cubic RbAgF₃ in Pm-3m, no. 221, under uniaxial strain of +0.5% in the [111] direction
functional: DFT (r2SCAN)
min. optical phonon freq. at Γ (imag. as negative): 76.13 cm-1

rhombohedral Mn₂ZrTiO₆ in R3, no. 146
functional: SevenNet-l3i5 (machine-learned potential)
remark: not the ground state
elastic stiffness constant C44: 40.09 GPa
VRH Poisson's ratio: 0.349
polycrystalline longitudinal sound velocity: 6.686 km/s
transverse acoustic velocity vT in polycrystalline form: 3.223 km/s
Debye temperature (elastic): 471.3 K

tetragonal GeO₂, Pnnm before geometry optimization
functional: HSE06@PBE
computed VBM–CBM gap: 2.96 eV
experiment: band gap 4.6 eV (rutile)

orthorhombic Pb₂FeNbO₆ in Pmm2, no. 25, non-spin-polarized
functional: PBEsol+U
remark: doubtful: it includes the strain energy of another functional's geometry
energy relative to the ferromagnetically initialized state: 2189 meV per Fe atom

Sn2TiTaO6 in Pmm2
functional: r2SCAN+rVV10
remark: doubtful: a missing or small moment may come from starting with too little spin, or none
near-Fermi-level density of states (DOS, window half-width ≈ 0.2 eV): 0.312 states/eV per atom

orthorhombic BaZn₂As₂ in Pnma, no. 62, under uniaxial strain of +3% in the [100] direction
functional: DFT (LDA)
computed smallest direct gap: 0.192 eV

CaIrO3-type NaCoF₃
functional: DFT-PBEsol
remark: doubtful
near-Fermi-level density of states (DOS, window half-width ≈ 0.2 eV): 0.963 states/eV per atom

Sr3CaHF7 in Amm2
functional: SevenNet-0 (machine-learned potential)
compression modulus: 66 GPa